First-principles data

DFT (r2SCAN) run on BaPtSn3 intermetallic [I4mm, no. 107] finished: mass per unit volume = 8.42 g/cm³, energy relative to competing phases = -74 meV/atom, cohesive energy = 4.23 eV/atom, N(E_F) = 0.34 per eV per atom
r²SCAN+rVV10 run on KLaHgSe3 (potassium lanthanum mercury selenide) [R3m, no. 160] finished: ΔH_f = -1.4 eV/atom
r²SCAN, harmonic run on LaIr2Ge2 (lanthanum iridium germanide) [I4/mmm, no. 139], element: Ge finished: one-dimensional root-mean-square displacement of germanium at 298 K from r2SCAN = 0.069 Å
r²SCAN+rVV10 run on PdV2S6 (palladium vanadium sulfide) [C2/m, no. 12] finished: mass per unit volume = 4.21 g/cm³, energy relative to competing phases = 70 meV/atom, cohesive energy = 4.39 eV/atom, N(E_F) = 0.15 per eV per atom
DFT (r2SCAN) run on BiNi3S3 (bismuth nickel sulfide) [C2, no. 5] finished: transport spin polarisation P_t (negative for minority spin) = 0.0 %, lowest plasma frequency ω_p along any direction = 1.21 eV, largest principal plasma frequency = 2.07 eV, ρ × λ = 39.4 10⁻¹⁶ Ω m², ρλ along the best axis = 31.2 10⁻¹⁶ Ω m², ρλ along the worst axis = 75.3 10⁻¹⁶ Ω m²
r²SCAN+rVV10 run on alpha-NaFeO2-type SrHfN2 [R-3m] finished: frequency of the lowest Γ-point optical mode = 92 cm-1, highest Γ-point phonon frequency including LO–TO splitting = 620 cm-1, mean wavenumber of the polar vibrational modes = 129 cm-1
r²SCAN+rVV10, for the best-conducting or the mean polarisation run on Ag2VO4 (silver vanadium oxide) [I-42m, no. 121] finished: lowest plasmon energy (best-conducting or mean polarization) = 1.10 eV
DFT (r2SCAN) run on LiMgIrH6 [F-43m] finished: average volume per atom = 8 Å³ per atom
DFT-PBE run on CuAu2TaSe4 (copper gold tantalum selenide) [P-42m, no. 111] finished: average volume per atom = 27 Å³ per atom
r²SCAN+rVV10 run on BaMgS2 (barium magnesium sulfide) [Cmc21, no. 36] finished: average volume per atom = 26 Å³ per atom
DFT (r2SCAN) run on CaPtSi (calcium platinum silicide) [Pnma, no. 62] finished: mass per unit volume = 7.83 g/cm³, energy relative to competing phases = 61 meV/atom, cohesive energy = 5.15 eV/atom, N(E_F) = 0.44 per eV per atom
r²SCAN+rVV10 run on Ba4Ti3SnO12 [Cm] finished: net magnetic moment μ = 0.0 μB per atom
r²SCAN+rVV10 run on TaO2(ClO2) [P321, no. 150] finished: average volume per atom = 17 Å³ per atom
r²SCAN+rVV10 run on Sr2Cu6P5 (strontium copper phosphide) [I4/mmm, no. 139] finished: net magnetic moment μ = 0.0 μB per atom
r²SCAN+rVV10 run on SrHf2N3 [P-3m1] finished: mass per unit volume = 10.23 g/cm³, energy relative to competing phases = -19 meV/atom, cohesive energy = 6.76 eV/atom, N(E_F) = 0.20 per eV per atom
LAK run on BaCaSi (barium calcium silicide) [Pnma, no. 62] finished: average volume per atom = 33 Å³ per atom